First-principles data

O vacancy with added F near the amorphous Al<sub>2</sub>O<sub>3</sub>/amorphous InGaZnO<sub>4</sub> interface (1.2 Å into the amorphous Al2O3 from interface 1) was studied in HSE06 (remark: one site in one model), where its total spin magnetisation in charge state +1 equals 0.00 μB, its F–Al bond length, the shortest bond of the F atom, in charge state +1 equals 1.812 Å and its IAO charge on the fluorine atom (q = +1) equals -0.48 e.
Within HSE06, model 2 of the a-SiO<sub>2</sub>/a-InGaZnO<sub>4</sub> interface with a nearby oxygen vacancy (5.5 Å into the amorphous InGaZnO4 from interface 2, at a site bonded to 3 Ga + 1 In) (remark: one site in one model) is found to have a total spin magnetisation in charge state +2 of 0.00 μB and a nearest Ga–Ga spacing across the vacancy for q = +2 of 3.37 Å.